According to vdW-DF-C09, a Cu2GeSeTe2(100) slab (space group Imm2, #44) (slab thickness = 6.4 Å) has a WF of 4.80 eV.

According to DFT (PBEsol), Rh-site Co in Sr3Au2Rh2Ge4 (space group C2/m, #12) (substitution level 1/6) has an energy of substitution of 1.08 eV.

At the WC level, a LiMgH3(11-20) slab (space group R-3, #148) (slab thickness = 7.4 Å) shows an EA of 2.12 eV.

According to DFT-LDA, SnSi3As4S4 (space group P1) has a hole effective mass (harmonic mean over directions) of 1.829 m0.

At the DFT (PBEsol) level, C-site F in Ti3TaC2 (space group P6_3/mmc, #194) (substitution level 1/16) shows an energy of substitution of -2.11 eV.

At the r2SCAN meta-GGA level, a neutral Ru-site vacancy in La2Ru3Fe (space group R-3m, #166) (supercell of 24 atoms) shows a DOS within ~0.4 eV of EF of 0.899 states/eV per atom, a spin polarization near the Fermi level of -19.12 %, a net magnetic moment of the simulation cell (spin only) of 13.24 μB and a highest spin magnetic moment among all atomic sites of 3.045 μB.

At the rev-vdW-DF2 level, ScCl (space group R-3m) shows a DOS within ~0.2 eV of EF of 1.792 states/eV per atom and a ⟨vF⟩ of 0.931 10⁵ m/s.

According to HSE06 hybrid DFT, a neutral Se antisite on the Te site (site 1 of 3) in Pb5CdSe3Te3 (space group P3m1, #156) (supercell of 36 atoms) has a mean outward relaxation of the nearest neighbours around the defect of -0.103 Å and a largest displacement of a host atom of 0.106 Å.

At the HSE06 hybrid DFT level, HfSiC2 (space group Pmc2_1, #26) shows a calculated widest gap in the density of states around EF of 1.023 eV and a calculated highest occupied to lowest unoccupied eigenvalue gap of 1.023 eV.

At the SG4 level, an YRe4Si2(001) slab (space group P4_2/mnm, #136) (slab thickness = 8.2 Å) shows a DOS within ~0.2 eV of EF of 0.642 states/eV per atom.

At the r2SCAN meta-GGA level, an ordered Ba0.5Sr1.5Zn(110) slab (space group C2/m, #12) (slab thickness = 4.3 Å) shows a DOS within ~0.2 eV of EF of 1.174 states/eV per atom.

According to PET-OMAD-S (machine-learned potential), Pb3Hg3SeTe2S3 (space group Cm, #8) has a bulk elastic modulus of 25 GPa.